Simulation summary

According to r²SCAN-D4/SMD//B3LYP-D4, the aqueous cleavage of the Si-N bond of Si(NHSiH3)F2-NHSiH3 (a cluster model of silicon nitride) by H2PO4⁻ (3 further explicit waters, etchant at 1 mol/L, associative path) (remark: this method missed its lab check; ωB97M-V's Si-N barriers are far below those from measured etch rates) has a maximum Gibbs energy rise from the reactants or any minimum to a later transition state at 25 °C of 35.8 kJ mol⁻¹ and a base-10 logarithm of the per-bond Eyring rate in s⁻¹ at 25 °C and an etchant concentration of 1 mol L⁻¹ of 6.5.
At the LC-ωPBE-D3(BJ)/SMD//B3LYP-D4 level, the reaction of the HF2⁻ anion with SiH2(GeH3)–GeH3 (model compound for SiGe) that cleaves the Si–Ge linkage in water (4 additional explicit water molecules, 1 M etchant, associative mechanism) (remark: this method missed its lab check; ωB97M-V's barriers for Ge and SiGe are far above those from measured etch rates) shows a maximum Gibbs energy rise from the reactants or any minimum to a later transition state at 25 °C of 104.8 kJ mol⁻¹ and a base-10 logarithm of the per-bond Eyring rate in s⁻¹ at 25 °C and an etchant concentration of 1 mol L⁻¹ of -5.6.
At the DLPNO-CCSD(T)/CBS//B3LYP-D4 plus ωB97M-V/SMD solvation level, Si–Si bond cleavage by water in the Si cluster model Si(SiH3)(OH)2-SiH3 in the aqueous phase (2 additional explicit water molecules, pure water, direct pathway without an adduct) (remark: this method missed its lab check; a lower path may exist) shows a maximum Gibbs energy rise from the reactants or any minimum to a later transition state at 25 °C of 112.0 kJ mol⁻¹ and a per-bond log10 TST rate (rate in s⁻¹) in water alone at T = 25 °C of -6.8.
According to ωB97M-V/SMD//B3LYP-D4, Si–Br bond scission by HF2⁻(aq) in the Si(SiH3)3–Br cluster representing a halogen-etched Si surface (2 additional explicit water molecules, 1 M etchant, associative mechanism) (remark: this method missed its lab check; rough, as its top isn't a saddle) has a maximum Gibbs energy rise from the reactants or any minimum to a later transition state at 25 °C of 28.9 kJ mol⁻¹, a base-10 logarithm of the per-bond Eyring rate in s⁻¹ at 25 °C and an etchant concentration of 1 mol L⁻¹ of 7.7 and a log_10 of the per-bond second-order Eyring rate constant (M⁻¹ s⁻¹) at 25 °C in the dilute limit of 7.7.
At the LC-ωPBE-D3(BJ)/SMD//B3LYP-D4 level, aqueous Si–N hydrolysis of the Si(NH2)2(OH)-NHSiH3 cluster model of SiN_x with water as the attacking species (+2 explicit H2O, pure H2O, associative) (remark: this method missed its lab check; ωB97M-V's Si-N barriers are far below those from measured etch rates) shows a maximum Gibbs energy rise from the reactants or any minimum to a later transition state at 25 °C of 58.2 kJ mol⁻¹ and a per-bond log10 TST rate (rate in s⁻¹) in water alone at T = 25 °C of 2.6.
At the DLPNO-CCSD(T)/CBS//B3LYP-D4 plus ωB97M-V/SMD solvation level, the aqueous cleavage of the Si-Sb bond of SiF3-SbH2 (a cluster model of antimony-doped silicon) by F⁻ (3 additional explicit water molecules, 1 M etchant, associative mechanism) (remark: this method missed its lab check; rough, as its top isn't a saddle) shows a maximum Gibbs energy rise from the reactants or any minimum to a later transition state at 25 °C of 37.6 kJ mol⁻¹ and a base-10 logarithm of the per-bond Eyring rate in s⁻¹ at 25 °C and an etchant concentration of 1 mol L⁻¹ of 6.2.
According to PBE0-D3(BJ)/SMD//B3LYP-D4, the aqueous cleavage of the Si-N bond of Si(NHSiH3)2(NH2)-NHSiH3 (a cluster model of silicon nitride) by water (helped by NH3) (3 further explicit waters, etchant at 1 mol/L, associative path) (remark: this method missed its lab check; ωB97M-V's Si-N barriers are far below those from measured etch rates) has a maximum Gibbs energy rise from the reactants or any minimum to a later transition state at 25 °C of 60.2 kJ mol⁻¹ and a base-10 logarithm of the per-bond Eyring rate in s⁻¹ at 25 °C and an etchant concentration of 1 mol L⁻¹ of 2.2.
According to r²SCAN-D4/SMD//B3LYP-D4, Sc-O bond scission by aqueous HF2⁻ in Sc(OH)2(H2O)-OSi(OH)3 (a model cluster for Sc silicate) (microsolvated by 3 extra waters, 1 mol/L etchant, metal binds the entering ligand first) (remark: this method missed its lab check; the metal has fewer neighbors than in many solids, so may react far more easily than its film; the metal may hold too few waters; ωB97M-V's barriers on metals are below measured ones; forms with a further bridge, which can be much lower, were left out) has a maximum Gibbs energy rise from the reactants or any minimum to a later transition state at 25 °C of 39.1 kJ mol⁻¹ and a base-10 logarithm of the per-bond Eyring rate in s⁻¹ at 25 °C and an etchant concentration of 1 mol L⁻¹ of 5.9.